Simulation summary

1. TiZr₂Hf₃N₆ [P3̄m1], P-on-N substitution (site 3 of 3), 1/24 substitution: DFT-HSE06 average DOS within approximately ±0.4 eV of the Fermi level 0.271 states/eV per atom
2. Ni3Ti-type Pt₃Ti, Ge-on-Ti substitution (site 2 of 2), 1/12 substitution: HSEsol average DOS within approximately ±0.4 eV of the Fermi level 0.252 states/eV per atom
3. BiY₄As₂Se [P2/m]: DFT-r2SCAN average DOS within approximately ±0.4 eV of the Fermi level 0.265 states/eV per atom
4. G-phase Al₁₆Co₇Ti₆, Fe-on-Co substitution (site 1 of 2), 1/7 substitution: rMS-RPBEl average DOS within approximately ±0.4 eV of the Fermi level 0.685 states/eV per atom, spin polarisation near the Fermi level -20.70 %, total spin moment per cell 3.696 μ_B, largest single-site spin moment (m_max) 0.994 μ_B
5. ZnPtSr [P4/nmm], neutral Sr-on-Zn antisite defect, 24-atom supercell: DFT-HSE06 average DOS within approximately ±0.4 eV of the Fermi level 0.306 states/eV per atom
6. Hf8Ni6CuAu [Cm]: DFT (LDA) average DOS within approximately ±0.4 eV of the Fermi level 0.785 states/eV per atom
7. Pt3Al [P4/mbm]: HSE03 average DOS within approximately ±0.4 eV of the Fermi level 0.437 states/eV per atom
8. indium bismuthide (InBi) [Cmce], neutral In vacancy defect, 32-atom supercell: DFT-HSE06 average DOS within approximately ±0.4 eV of the Fermi level 0.478 states/eV per atom